DFT results

rhombohedral SnHfO$_3$ (space group #148), +3% biaxial strain in the (0001) plane / DFT (LDA) (remark: doubtful: it relaxed to a cell whose proportions differ from the given one's by over 8%) / mean electron mass: 0.98 m_e
matlockite (PbFCl) (space group #129) / DFT (LDA) / mean electron mass: 0.44 m_e
ordered InTe$_{0.5}$Se$_{0.5}$, sheet, +1% biaxial strain in its plane / DFT-PBEsol / mean electron mass: 0.40 m_e
trigonal HfSnS$_3$Se (space group #156), +2.4% uniaxial strain along [1-100] / optB88-vdW / mean electron mass: 0.48 m_e
wurtzite AlN (space group P63mc) / rev-vdW-DF2 / mean electron mass: 0.30 m_e
CrSiTe$_3$, sheet / DFT-PBEsol / mean electron mass: 0.67 m_e
beta-Si$_3$N$_4$, at 5 GPa / GFN1-xTB (tight binding) / mean electron mass: 1.25 m_e; vs expt.: Si3N4 (amorphous): electron mass = 0.5 m_e (film, approximate value)
MgZnNBr (space group R3m) / RPBE+D3 / mean electron mass: 0.15 m_e
orthorhombic Ce$_2$HfO$_6$ (space group #71) / DFT-PBEsol (remark: doubtful) / mean electron mass: 4.91 m_e
B1 CaS, +0.75% biaxial strain in the (001) plane / optB88-vdW (remark: doubtful) / mean electron mass: 0.43 m_e
14H-SiC (space group #156), at 5 GPa / DFT-PBEsol / mean electron mass: 0.46 m_e; vs expt.: SiC (alpha, wurtzite, P63mc) at ambient pressure: electron mass = 0.6 m_e (300 K)
trigonal ordered Ga$_{0.5}$Al$_{0.5}$P (space group #156), +1.5% uniaxial strain along [11-20], other dimensions held / PBE+D3 / mean electron mass: 0.38 m_e
Li2FCl (space group P4/mmm) / DFT (LDA) / mean electron mass: 0.51 m_e
monoclinic ordered W$_{0.25}$Mo$_{0.75}$S$_{0.75}$Te$_{1.25}$ (space group #8), +1.2% shear strain between [010] and [001] / r2SCAN+rVV10 / mean electron mass: 0.62 m_e
monoclinic In$_2$GaAl$_3$N$_6$ (space group #8), -2.4% uniaxial strain along [100] / DFT-PBEsol / mean electron mass: 0.20 m_e
orthorhombic GeO$_2$ (space group #20) / DFT-PBEsol / mean electron mass: 0.48 m_e
Ba3WO6 (space group R-3) / rSCAN / mean electron mass: 0.99 m_e
trigonal Ba$_2$SrZr$_3$O$_9$ (space group #164) / WC / mean electron mass: 0.49 m_e
LaYAl2O6 (space group R32), +2.4% uniaxial strain along [0001], other dimensions held / DFT-PBEsol / mean electron mass: 1.29 m_e
rhombohedral ScIn$_2$AlO$_6$ (space group #146) / DFT (LDA) / mean electron mass: 0.34 m_e
monoclinic Y$_3$Sc$_4$N$_7$ (space group #12), C2/m order with 48% unlike pairs / LAK (remark: doubtful) / mean electron mass: 0.26 m_e
monoclinic ordered Sn$_{0.125}$Ge$_{0.125}$Si$_{0.75}$O$_2$ (space group #5), +1% biaxial strain in the (010) plane / DFT-PBE / mean electron mass: 0.80 m_e
hexagonal ordered LaI$_{1.5}$Br$_{1.5}$ (space group #174), -3% biaxial strain in the (11-20) plane, other dimensions held / DFT-PBEsol / mean electron mass: 1.14 m_e
trigonal Sc$_2$GaN$_3$ (space group #164), +1.2% biaxial strain in the (0001) plane / DFT-r2SCAN / mean electron mass: 0.43 m_e